DFT results

- β-Si3N4(0001) with 6.0 NH2 and 6.0 NH per nm², etch step (*N)2(*NH)SiF + HF(g) + H2O(g) → (*N)2SiF2···*NH2 + H2O(g) (HF adding across the Si-N back bond (to *NH), with H2O as the proton's relay; biaxially strained by +4%), 1.62 nm² cell: r2SCAN+rVV10 (remark: this method missed its lab check on barriers; the saddle covers only part of the step) E(TS) − E(adsorbed reactants) 1.12 eV, TS energy relative to isolated reactants -0.11 eV, ΔE‡_rev (adsorbed products → TS) 0.63 eV, overall activation energy (maximum energy rise from any state to any later state, desorption included) 1.16 eV
- SiO2 on Si0.75Ge0.25(001) strained to Si, Si dangling bond (backed by two Si and one Ge, a centre of the Pb family) near the interface, 0.9 Å into the Si0.75Ge0.25 from interface 1, total charge 0, reaction: Si• + HF → Si-F + H: r2SCAN + harmonic transition-state theory (remark: one path at one site in one model; the released atom ends up bonded, not free; only H's modes are counted, with one too many at the saddle; no tunnelling; not checked against measurements) hydrogen/deuterium rate ratio of the forward reaction at 125 °C 3.8, hydrogen/deuterium rate ratio of the forward reaction at 400 °C 2.0
- zinc interstitial in amorphous MgAl₂O₄, charge state q = +2, electron chemical potential at midgap, average over the cells' most stable sites: HSE06 on r2SCAN geometries (remark: not checked against measurements; a learned potential made the glass) solution energy relative to an isolated Zn atom -1.15 eV
- monoclinic HfO₂, space group P21/c, doped with lanthanum (6.25% of cation sites) and containing 1.56% compensating oxygen vacancies, coherent with the (001) plane of the polar phase at +3% biaxial strain, in its own most stable orientation, one SQS supercell (Hf₃₀La₂O₆₃): DFT (r2SCAN) (remark: not checked against measurements) mean static relative permittivity at constant strain 19.4, static permittivity normal to the film at fixed strain, with its long axis in the film's plane and its twofold axis in the film's plane 21.2, orientationally averaged ε∞ 4.51, smallest principal static relative permittivity, strain-clamped 16.6, middle eigenvalue of the static dielectric tensor at fixed strain 20.0, maximum principal value of the clamped static dielectric tensor (constant strain) 21.4
- coincidence interface of Mo(110) with bcc Ta(110), commensurate 9:8 supercell, rotated 19.5°, with Ta strained 1.1%/1.1%: RPBE (remark: the same calculation in r2SCAN missed its lab check; an idealized interface; a lower structure may exist; an atom of the conductor has entered the other material) work of adhesion 4.30 J m-2, work of separation for cleavage at the interface, each surface retaining its interfacial atoms 4.54 J m-2
- amorphous indium gallium zinc oxide with an atomic ratio of In:Ga:Zn = 1:1:2, O atom (bonded to 1 Ga and 2 Zn; to 1 In, 1 Ga and 2 Zn without the defect; 3.31 Å from the defect) at an O vacancy (charge 0; the missing O was bonded to 1 In, 1 Ga and 2 Zn; nearest metals Zn at 1.6 Å, Zn at 1.7 Å, In at 2.1 Å, Ga at 2.9 Å and Ga at 3.7 Å): LAK on r2SCAN geometries (remark: such values missed their lab check; a learned potential made the glass; includes a lasting rearrangement of the glass) C_Q(¹⁷O) 3.86 MHz
- α-quartz SiO2 (P3221), Tc on Si's site, charge +2, spin 1/2, about C2 symmetry, nucleus: Si with 4 O at 1.58 to 1.73 Å, 3.26 Å from the atom with the most spin, mean of 2 alike: hybrid DFT (HSE06) (remark: the isotropic part lacks core polarization) isotropic ²⁹Si hyperfine parameter A_iso -9.57 MHz, ²⁹Si anisotropic hyperfine parameter b (with A∥ = a + 2b) -1.43 MHz
- low-density a-InGaZnO₄ model with ρ = 5.53 g·cm⁻³, O vacancy (charge +1; the missing O was bonded to 1 In and 2 Ga; nearest metals Ga at 1.7 Å, In at 1.8 Å, Ga at 2.5 Å, Zn at 3.4 Å and In at 3.4 Å): DFT (r2SCAN) (remark: not checked against measurements; a learned potential made the glass; this form is never the stable one in HSE06) standard deviation of the complete electron paramagnetic resonance line shape from hyperfine coupling to indium, gallium and hydrogen nuclei 130.6 mT, overall ESR hyperfine broadening from In, Ga and H nuclei (standard deviation σ, single dominant nucleus excluded) 49.1 mT, unpaired-spin participation ratio relative to the cell size (about 170 atoms) 0.051
- isolated neutral Ne–Re atom pair, state: lowest found, energy reference: free atoms: scalar-relativistic PBE0 (remark: not checked against measurements; lacks spin-orbit coupling, which matters here) potential energy of interaction with the atoms 0.9 Å apart 124.7 eV, potential energy of interaction with the atoms 1 Å apart 80.11 eV, potential energy of interaction with the atoms 1.1 Å apart 52.04 eV, potential energy of interaction with the atoms 1.2 Å apart 34.17 eV, potential energy of interaction with the atoms 1.3 Å apart 22.08 eV, potential energy of interaction with the atoms 1.4 Å apart 14.51 eV
- zinc-blende InAs (F-43m), Li on In's site: r2SCAN+rVV10 Q_Bader(Li), q = -2 0.85 e
- PtSi (Pnma), isolated 1.08 nm thick (010) slab, 6-atomic-layer-thick film: RPBE on rescaled r2SCAN geometries density of states at the Fermi level 0.374 states/(eV atom)
- cyclo[C(CH₂CH₃)(SiCl)CHCHCHCH]/CsCl-type RuSi(110) (Ru/Si termination): optB88-vdW//rev-vdW-DF2 (remark: the same calculation in rev-vdW-DF2 missed its lab check) formation energy relative to CH₄(g), SiH₄(g), HCl(g) and H₂(g) 4.55 eV
- clean 2×1-reconstructed Si(001) surface, band of the bend of SiH bonded to three Si (2 modes per cell) at the reacting site after the step GeH4(g) → GeH3* + H* (at the two atoms of one dimer (bare Si and bare Si)), slab model with a cell area of 2.4 nm²: rev-vdW-DF2 (remark: not checked against measurements; the product may have lower forms) IR band intensity per simulation cell (electric field along the surface normal) 0.3 km/mol
- isolated neutral Na–Ge atom pair, lowest state found, classical two-body scattering using the repulsive portion of V(R), COM collision energy: scalar-relativistic MP2 (remark: not checked against measurements) elastic momentum-transfer cross section Qm at 100 eV 2.87 Å², elastic momentum-transfer cross section Qm at 300 eV 1.70 Å², elastic momentum-transfer cross section Qm at 1000 eV 0.817 Å², elastic momentum-transfer cross section Qm at 3000 eV 0.372 Å²
- amorphous In-Ga oxide (In:Ga = 1:1), O atom (bonded to 3 Ga; 2.87 Å from the defect) at an O vacancy holding two H (charge +2; as one H on metal and a hydroxyl; the missing O was bonded to 2 In and 1 Ga; nearest metals Ga at 1.9 Å, In at 2.3 Å, In at 2.3 Å, Ga at 3.6 Å and In at 3.7 Å): DFT (r2SCAN) (remark: not checked against measurements; a learned potential made the glass; without the cell's charged background, about 0.2 eV higher per unit of positive charge; with the core hole its sign may differ) initial-state chemical shift of the O 1s binding energy from its mean in the defect-free film 0.09 eV, initial-state O 1s core-level shift (CLS) from the same atom's binding energy in the pristine structure -0.06 eV
- a 3-layer stack of WSe2 in AbA BcB AbA stacking, sites lettered from the bottom, anions in capitals, in an applied vertical field D/ε0, positive upward, atoms held fixed, steps are vacuum above minus below, without the applied field's own drop: DFT-LDA (remark: not checked against measurements) dipole potential step at E_ext = -2 V/nm -3372.2 mV, dipole potential step at E_ext = -1 V/nm -1686.3 mV, dipole potential step at E_ext = -0.4 V/nm -674.6 mV, dipole potential step at E_ext = 0 V/nm 0.0 mV, dipole potential step at E_ext = 0.4 V/nm 674.6 mV, dipole potential step at E_ext = 1 V/nm 1686.3 mV
- *MoO(NH)Cl₃ → *MoO(HCl)NCl₂ on β-Mo₂N(001) (Mo/N termination): r2SCAN+rVV10//rev-vdW-DF2 (remark: this method puts whole depositions too far uphill) reaction energy for separately adsorbed reactants and products 1.54 eV
- substitutional B impurity at a lattice site 4.7 Å beneath the (111) surface of Al, boron relaxes away from the ideal site: rev-vdW-DF2 B height above the topmost atoms of the clean surface -3.65 Å, deviation of the boron atom from the regular lattice position 1.89 Å, B–Al NN distance 2.12 Å, Bader charge of the boron atom -2.86 e, Δr_max (host atoms) 0.16 Å
- reaction of CH₃C(O)OOH with SiH₂(OH)(AsH₂) in water to give CH₃COOH and SiH₂(OH)(OAsH₂), 1 molar in pure water, molecules treated as undissociated, explicit solvent omitted: ωB97M-V/C-PCM//B3LYP-D4 (remark: checked against only a few measurements) Gibbs free energy of reaction at 25 °C -382.7 kJ/mol
- a 3-atom Fe cluster on bare monoclinic HfO2(-111), lowest form found, unreacted with the surface: r2SCAN+rVV10 (remark: this method missed its lab check) E/atom above the bulk metal 2.02 eV, average binding energy per atom of the supported cluster, free-atom reference (positive = bound) 2.86 eV
- gas-phase dissociation SnCl2(thf)⁻ (in loosely held pieces) → SnCl(thf) + Cl⁻, thf: tetrahydrofuran: ωB97M-V//ωB97X-D3(BJ) (remark: not checked against measurements) dissociation energy D_0 1.61 eV
- RuCp2/Pd(111) (clean surface), coverage 0.95 × 10¹⁴ cm⁻², molecular state: vdW-DF2 (remark: the same calculation in r2SCAN+rVV10 missed its lab check) adsorption energy, defined as E(adsorbate/surface) − E(surface) − E(free adsorbate) -0.64 eV
- Si substituting for Cu at the metastable form of the Σ5 (310)[001] symmetric tilt grain boundary in θ-CuAl2, one solute atom per 0.91 nm²: DFT (PBEsol) (remark: not checked against measurements) energy of the solute at its most stable segregation site minus that on a substitutional site in bulk CuAl₂ -0.16 eV
- asymmetric 90.0° tilt grain boundary about [110], (-1 1 0)/(0 0 -1) in bcc Mo: DFT (r2SCAN) interfacial excess volume per unit area 0.21 Å, shortest molybdenum-molybdenum distance 2.46 Å